Computed values

A Zn atom (bonded to 4 O; 2.95 Å from the defect) at an O vacancy (charge +2; the missing O was bonded to 3 In and 1 Zn; nearest metals In at 2.0 Å, In at 2.2 Å, In at 2.6 Å, Zn at 2.8 Å and Zn at 2.9 Å) in a-In-Zn-O (cation ratio In:Zn = 1:3) was studied in LAK on r²SCAN geometries (remark: such values missed their lab check; a learned potential made the glass; includes a lasting rearrangement of the glass), where its ⁶⁷Zn quadrupolar coupling constant C_Q equals 21.5 MHz.
the gas-phase reaction Si(iBu)Cl3 → SiHCl3 + Me2C=CH2 was studied in ωB97M-V//PBE0-D3(BJ) (remark: not checked against measurements), where its ΔH‡ (298 K), one step equals 285.4 kJ/mol, its Δ‡G (one step, 298 K, 1 bar) equals 289 kJ/mol, its Δ‡G (one step, 500 K, 1 bar) equals 290 kJ/mol and its Δ‡G (one step, 700 K, 1 bar) equals 292 kJ/mol.
The reaction O-H* + Ru(EtCp)2 → O-Ru(EtCp)* + EtCpH (Ru(EtCp)2 = bis(ethylcyclopentadienyl)ruthenium) at a full inhibitor layer of tris(dimethylamino)(methyl)silane (bound by SiMe(NMe2)3 + H* → SiC5H15N2* + C2H7N; 1.4 per nm²) on a-SiO2 with a surface OH coverage of 4.1 per nm² (1.45 nm² cell, gas at 10 Pa) was studied in transition-state theory on rev-vdW-DF2//r²SCAN+rVV10 (remark: not checked against measurements; one patch of a glass that a learned potential made; the product can fall back, so it assumes a further step that takes 1 s; the slab has a lower form; with estimated vibrations), where its log10 of the net turnover frequency in s⁻¹ at 150 °C, neglecting competing reactions equals -25.2, its log10 of the net turnover frequency in s⁻¹ at 250 °C, neglecting competing reactions equals -20.6 and its log10 of the net turnover frequency in s⁻¹ at 350 °C, neglecting competing reactions equals -17.7.
the gas-phase dissociative electron attachment e⁻ + SiCl2(NMe3) → SiCl(NMe3)⁻ (as loosely held pieces) + Cl was studied in B2GP-PLYP-D3(BJ)//ωB97X-D3(BJ) (remark: not checked against measurements), where its thermodynamic energy threshold E_thr at 0 K equals 4.25 eV.
Within HSE06, Fe at an interstitial site in c-Si (charge +1, spin 3/2, about C3v symmetry, nucleus: Si with 4 Si at 2.35 to 2.42 Å and 1 Fe at 2.43 Å, 2.43 Å from the atom with the most spin, mean of 3 alike) is found to have a Voronoi atomic spin population ρ of 0.038 electrons, an atomic s spin population ρ_s (PAW sphere) of 0.001 electrons, an integrated p spin density inside the atomic PAW sphere of 0.019 electrons and a d contribution to the site's PAW-sphere spin magnetisation of -0.003 electrons.
Within PBEsol ΔSCF on r²SCAN geometries, the C–Si complex (C_O–Si_Ga) in monoclinic Ga2O3 (charge -1, on the O site with 4 Ga at 1.87 to 2.07 Å and the Ga site with 4 O at 1.84 to 1.87 Å, atom: Si with 3 O at 1.69 to 1.70 Å and 1 C at 1.76 Å, part of the defect) (remark: such values missed their lab check; the frozen core may make Si's shifts 10 to 20% too large) is found to have a Si 2p core-level shift with respect to Si_Ga in the +1 charge state of -1.70 eV.
Within RPBE//rev-vdW-DF2, the reaction TaCl4* → TaCl3* + Cl* on N-terminated ε-TaN(10-11) (remark: this method puts whole depositions too far uphill) is found to have a reaction energy E_rxn, non-interacting separate adsorbates of -0.79 eV.
w-Al0.67Sc0.33N:Y with Y at 8.33% of cation sites ((0001) film at -2% biaxial strain, one quasi-random Al28Sc16Y4N48 cell) was studied in r2SCAN (remark: not checked against measurements), where its c-axis longitudinal acoustic velocity with piezoelectric stiffening equals 8.63 km s⁻¹.